{"formula": "O-deficient site (V_O) with 2 F added, close to the monoclinic HfO₂(001)/a-SiO₂ interface", "case": "interface 1, 5.9 Å deep in the monoclinic HfO₂", "xc": "DFT-r2SCAN", "remark": "one site in one model; shallow levels aren't counted; its depth differs with its charge", "q_stable at EF = E_VBM of monoclinic HfO₂ [e]": 1, "stable charge state for a Fermi level at the conduction band bottom of monoclinic HfO₂ [e]": 0.00}